[scalar-relativistic LDA] isolated As⁰–Se⁰ atom pair, lowest state identified, atoms colliding head-on, vs. initial relative kinetic energy (remark: not checked against measurements): distance of closest approach (at 1 eV) = 1.658 Å, distance of closest approach (at 3 eV) = 1.607 Å, distance of closest approach (at 10 eV) = 1.484 Å, distance of closest approach (at 30 eV) = 1.300 Å, distance of closest approach (at 100 eV) = 1.043 Å, distance of closest approach (at 300 eV) = 0.813 Å
[a collision-limit estimate on ωB97M-V//PBE0-D3(BJ)] gas-phase reaction Mn(CF3)(CO)5 → Mn(CO)5 + CF3 (remark: not checked against measurements): log10 of an upper bound on the high-pressure rate constant in s⁻¹ (200 °C) = -9.7, log10 of an upper bound on the high-pressure rate constant in s⁻¹ (300 °C) = -4.8, log10 of an upper bound on the high-pressure rate constant in s⁻¹ (400 °C) = -1.4
[PBEsol ΔSCF on r²SCAN+rVV10 geometries] uncovered (111) face of CoSi2 with a terminal silicon–cobalt–silicon trilayer, N atom (bonded to 2 H and C, and to Si of the surface) of intact adsorbed tBuNH2, adsorbed at an areal density of 0.91/nm² (remark: its lab check passed, but had no case like this): core-level N 1s binding energy (from the Fermi level, calibrated to one measured line) = 400.24 eV
[ωB97M-V//ωB97X-D3(BJ)] MoCl4I⁻(g) → MoCl3I(g) + Cl⁻(g) (remark: not checked against measurements): dissociation energy at 0 K = 2.56 eV
[HSE06-D3(BJ)//r²SCAN+rVV10] surface-fluorinated monoclinic ZrO2(-111) (F coverage: 18.0 atoms/nm²), surface: rebuilt, cell area: 1.33 nm² (remark: the surface has many rebuilt forms, and lower ones may exist; the surface is metastable, as it has a lower form): highest occupied level of the slab (relative to vacuum) = -10.63 eV, lowest unoccupied level of the slab (relative to vacuum) = -4.86 eV
[PBEsol ΔSCF on r²SCAN+rVV10 geometries] bare amorphous InGaZnO4, N atom (bonded to 2 C and Hf, and to Zn of the surface) of intact adsorbed HfCp(NMe2)3, coverage 0.86 per nm² (remark: its lab check passed, but had no case like this; one small patch, and a learned potential made the glass): core-level N 1s binding energy (from the vacuum level of the adsorbate-free surface, calibrated to one measured line) = 404.39 eV
[ωB97M-V//r²SCAN+rVV10] β-Si3N4(0001) surface terminated with 6.0 F and 6.0 NH per nm², ligand transfer F* + BCl3 → Cl* + BFCl2, which hands Cl to a top Si atom (originally bonded to 3 N and 1 F), 1.50 nm² slab cell (remark: not checked against measurements): adsorption energy before reaction (negative if bound) = -0.41 eV, reaction energy (from the separated reactants to the separated products) = -0.01 eV, reaction energy (from the separated reactants to the adsorbed products, before desorption) = -0.31 eV, desorption energy of the gaseous product = 0.30 eV
[ωB97X-D3(BJ)] gaseous La(vinyl)Cl2⁺, doublet, rearranged, cation of: dichloro(vinyl)lanthanum: shortest La-C distance = 2.743 Å, shortest La-Cl distance = 2.514 Å